With r2SCAN meta-GGA, we obtain for CaSc$_2$Zn$_9$ [R-3m, No. 166] a ρ × λ (worst axis) of 16.2 ×10⁻¹⁶ Ω m².
Calculations on Bi₂AlHf₄ [I4/mcm] with r2SCAN meta-GGA yield an unsigned on-site spin magnetic moment (Hf, w/ SOC) of 0.24 Bohr magnetons and a total spin magnetization with SOC of 1.88 μB per formula unit.
With r²SCAN with spin–orbit coupling, we obtain for ZnSiSb2 [I-42d] a r2SCAN+SOC band gap of 0.66 eV.
Calculations on MgPd$_{14}$Zn [P4/mmm, No. 123] with r2SCAN meta-GGA yield an average interband ε₂ between 800 and 2500 nm of 54.
With r2SCAN meta-GGA, we obtain for La$_4$GaCBi [Cmcm, No. 63] an interband contribution to ε$_2$ at 3 eV of 11 and an interband contribution to ε$_2$ at 5 eV of 7.4.
With r²SCAN+U+rVV10, we obtain for CsYFeCl$_6$ [C2, No. 5] an effective density of states for holes at T = 300 K of 1.2e+21 cm^-3, a valence-band separation E$_{v1}$ − E$_{v2}$ within the VBM spin channel of 1.37 eV and an energy distance to the opposite-spin VBM of 0.83 eV.
Calculations on Ca$_2$MnSbO$_6$ [P2$_1$/m, No. 11] with r²SCAN+U yield a B/G of 1.88, a longitudinal wave velocity of 7.22 km/s, a transverse speed of sound of 4.02 km/s, a Debye velocity of 4.48 km/s, a θ$_{Debye}$ of 586 K and a minimum lattice thermal conductivity κ$_{min}$ of 1.6 W/(m K).
Calculations on Sc$_5$PS$_5$ [C2/m, No. 12] with r2SCAN meta-GGA yield a principal EFG component V$_{zz}$ at the P site of -0.64 ×10²¹ V/m² and a η of the EFG at P of 0.92.